First-principles data

compound	space group	case	functional	surface energy per unit area [J m-2]	lab value
(0001)-oriented hexagonal TiC surface	P63/mmc, No. 194	film thickness 12.9 Å	DFT-PBE	1.72	TiC (Fm-3m): mean surface energy = 1.19 J/m² (face)